Calculated properties

With PET-OMat-S (machine-learned potential), we obtain for Mn2PbCl6 (P-31m) (-1% uniaxial strain along [0001]) an atomic volume of 26.2 Å³ per atom.